Simulation summary

AgIn7 [Fm-3m] | r2SCAN | CIELAB lightness L*: 96 | CIELAB a*: 0.00 | b* value: 1 | CIE 1976 a,b chroma: 1
Hf3Sb [I-4] | r2SCAN | number of electrons in occupied 5d states per Hf atom: 3.1 | occupied Hf 5d band center relative to the Fermi level: -1.72 eV | number of electrons in occupied 5s states per Sb atom: 1.4 | occupied Sb 5s band center relative to the Fermi level: -10.70 eV | number of electrons in occupied 5p states per Sb atom: 3.6 | occupied Sb 5p band center relative to the Fermi level: -4.11 eV
La3Mg4Ir4 [Immm] | r2SCAN | ⟨q_Bader⟩(La): 1.42 e | ⟨q_Bader⟩(Mg): 1.49 e | ⟨q_Bader⟩(Ir): -2.56 e
C12H9NO3 [P-1] | r²SCAN+rVV10 | number of electrons in occupied 2p states per N atom: 1.8 | N 2p-band center vs. VBM (occupied states): -8.48 eV
Ti2Pd3Pt3 [P6_3/mmc] | r2SCAN | 450 nm reflectance: 66 % | 550 nm reflectance: 63 % | 633 nm reflectance: 62 % | 650 nm reflectance: 62 %
Nb5Ru10ZnB4 [P4/m] | r2SCAN | real dielectric function ε1(633 nm): 20 | imaginary relative permittivity (2nk) at 633 nm: 30
NiPt5 [P-62m] | r2SCAN | average volume per atom: 14.8 Å³ per atom
YbSiO3 [Pm-3m] | HSE06 | computed E_gap: 1.55 eV
AuBe12 [I4/mmm] | r2SCAN | ⟨q_Bader⟩(Au): -1.48 e | ⟨q_Bader⟩(Be): 1.19 e
La8AuIn2 [C2/m] | r2SCAN | average volume per atom: 32.7 Å³ per atom
SnNb6S8 [P-3] | r2SCAN | 11 component of the elastic stiffness tensor in Voigt notation: 164 GPa | 12 component of the elastic stiffness tensor in Voigt notation: 59.5 GPa | 13 component of the elastic stiffness tensor in Voigt notation: 65.5 GPa | 33 component of the elastic stiffness tensor in Voigt notation: 245 GPa | 44 component of the elastic stiffness tensor in Voigt notation: 71.4 GPa | 14 component of the elastic stiffness tensor in Voigt notation: 2.4 GPa
Mg2Ag2Ga [Cmc2_1] | r2SCAN | minimum silver–gallium bond distance d_min: 2.67 Å | minimum magnesium–silver bond distance d_min: 2.71 Å
Ba5Ga2Ge7 [C2/m] | r2SCAN | average volume per atom: 28.9 Å³ per atom
LaY2Cu4Ge4 [Immm] | r2SCAN | real dielectric function ε1(633 nm): 8.8 | imaginary relative permittivity (2nk) at 633 nm: 17
La5NSe4 [I4/mmm] | r²SCAN+rVV10 | formation energy: -2.06 eV per atom
Y2O2Se [P63/mmc] | r2SCAN | ∂Eg/∂p: 12.1 meV/GPa | computed volume deformation potential of the band gap aV: -1.44 eV | computed V(∂Eg^dir/∂V): -2.29 eV | bulk modulus B: 119 GPa
Rb2HfI5Br [I4mm] | r²SCAN+rVV10 | average volume per atom: 40.6 Å³ per atom
Rb3Tl3PtO8 [R-3m] | r2SCAN | average volume per atom: 17.2 Å³ per atom
Na7Al2Sb5 [P2_1/m] | r²SCAN+rVV10 | conduction-band effective mass: 0.32 m_0
Ca2Mg(BO3)2 [C2/m] | r2SCAN | hole mass along the b-axis: 1.1 m_0 | hole effective mass at 4 degrees from the crystallographic a direction: 1.3 m_0 | effective mass of holes at 4° to the ab-plane normal: 24 m_0
CuAg2Al6 [Immm] | r2SCAN | ⟨q_Bader⟩(Cu): -3.03 e | ⟨q_Bader⟩(Ag): -2.81 e | ⟨q_Bader⟩(Al): 1.44 e
BaScZn4 [P6/mmm] | r2SCAN | electric field gradient Vzz at Ba: -16.0 ×10²¹ V/m² | barium electric field gradient (EFG) asymmetry parameter: 0.00 | Ba quadrupolar coupling constant CQ (absolute value): 91.3 MHz | highest NQR transition frequency for Ba: 45.7 MHz | electric field gradient Vzz at Sc: 1.20 ×10²¹ V/m² | scandium electric field gradient (EFG) asymmetry parameter: 0.00
Nb4W3Cr [P4/mmm] | r2SCAN | total magnetic moment per atom: 0.00 μB/atom
BaS6 [Pbca] | r²SCAN+rVV10 shifted to the HSE06 gap | n (E ∥ a, λ = 589 nm): 2.71 | refractive index for 589 nm light polarised parallel to the b-axis: 2.74 | refractive index along the c axis at 589 nm: 4.03
NpP2IO8 [P-1] | r2SCAN | local magnetic moment on I: 0.08 μ_B
Co2CuGe2 [Pmma] | r2SCAN | avg. Bader vol. (Co): 10.9 Å3 | avg. Bader vol. (Cu): 11.6 Å3 | avg. Bader vol. (Ge): 14.7 Å3
Al2AsS4 [P4/nnc] | r2SCAN | hole effective mass mh* in the (001) plane: 2.6 m_0 | hole mass parallel to the c-axis: 3.7 m_0
Y3Ga2Sn2 [Immm] | r2SCAN | N(EF): 0.57 per eV per atom
YCo4Ga8 [I4/mmm] | r2SCAN | ⟨q_Bader⟩(Y): 1.63 e | ⟨q_Bader⟩(Co): -0.34 e | ⟨q_Bader⟩(Ga): -0.03 e
Na2PtH4 [I4/mmm] | r2SCAN | Pugh's ratio B/G: 1.82 | vl: 3.15 km s⁻¹ | transverse acoustic velocity: 1.77 km s⁻¹ | average acoustic velocity: 1.97 km s⁻¹ | Debye temperature θD: 251 K | minimum lattice thermal conductivity: 0.68 W/(m·K)
K3Pr2DyS6 [C2/m] | r²SCAN+rVV10 | number of electrons in occupied 3p states per K atom: 6.0 | K 3p-band center vs. VBM (occupied states): -12.60 eV | number of electrons in occupied 5d states per Pr atom: 1.8 | number of electrons in occupied 5d states per Dy atom: 1.8 | number of electrons in occupied 3p states per S atom: 4.9 | S 3p-band center vs. VBM (occupied states): -1.28 eV
Na2PbMnBr6 [R3] | r²SCAN+U+rVV10 | Br 4p-band center vs. VBM (occupied states): -1.73 eV